We ran r2SCAN+rVV10 on neutral Vac<sub>Cd</sub> in Cd<sub>3</sub>Te<sub>2</sub>Se (Cc) (cadmium-rich environment) and found that its formation energy is 2.8 eV.

We ran r2SCAN+rVV10 on a neutral I vacancy in AuAsI (P-1) (I-rich) and found that its formation energy is 1.9 eV.

When neutral Vac<sub>Se</sub> in ordered Cd<sub>0.25</sub>Zn<sub>0.75</sub>Se (P-43m) (selenium-rich environment) is calculated with DFT (r2SCAN), the formation energy is 3.4 eV.

We ran r2SCAN+rVV10 on neutral Vac<sub>Cd</sub> in ordered Mg<sub>0.25</sub>Hg<sub>0.5</sub>Cd<sub>0.25</sub>S (I-42m) (cadmium-rich environment) and found that its formation energy is 3.7 eV.

When neutral Vac<sub>In</sub> in In<sub>2</sub>AgAsS<sub>2</sub> (I-4m2) (indium-rich environment) is calculated with r2SCAN+rVV10, the formation energy is 3.4 eV.

We ran r2SCAN+rVV10 on neutral Vac<sub>Y</sub> in YLiS<sub>2</sub> (R-3m) (yttrium-rich environment) and found that its formation energy is 9.5 eV.

We ran DFT (r2SCAN) on neutral Vac<sub>O</sub> in IrMgO<sub>4</sub> (P2/c) (oxygen-rich environment) and found that its formation energy is 2.6 eV.

We ran r2SCAN+rVV10 on a neutral N vacancy in Ca2LaSnN (P4/mmm) (N-rich) and found that its formation energy is 3.7 eV.

When neutral Vac<sub>N</sub> in InZr<sub>2</sub>N (P6<sub>3</sub>/mmc) (nitrogen-rich environment) is calculated with DFT (r2SCAN), the formation energy is 4.6 eV.

We ran DFT (r2SCAN) on neutral Vac<sub>C</sub> in TaTiC<sub>2</sub> (P4/mmm) (carbon-rich environment) and found that its formation energy is 0.7 eV.

We ran DFT (r2SCAN) on a neutral O vacancy in ZnInGaO4 (R3m) (O-rich) and found that its formation energy is 4.5 eV.

We ran DFT (r2SCAN) on neutral Vac<sub>C</sub> in AlZr<sub>4</sub>C<sub>3</sub> (P6<sub>3</sub>/mmc) (carbon-rich environment) and found that its formation energy is 2.2 eV.

When neutral Vac<sub>O</sub> in Ti<sub>3</sub>GeO<sub>8</sub> (C222) (oxygen-rich environment) is calculated with hybrid DFT (HSE06), the formation energy is 4.4 eV.

We ran DFT (r2SCAN) on neutral Vac<sub>Zn</sub> in InZn<sub>3</sub>AgS<sub>5</sub> (P1) (zinc-rich environment) and found that its formation energy is 3.9 eV.

We ran DFT (r2SCAN) on a neutral In vacancy in Dy2InTe (Cmcm) (In-rich) and found that its formation energy is 2.6 eV.

We ran DFT (r2SCAN) on neutral Vac<sub>Co</sub> in Heusler FeCo<sub>2</sub>Ge (Fm-3m) (cobalt-rich environment) and found that its formation energy is 0.7 eV.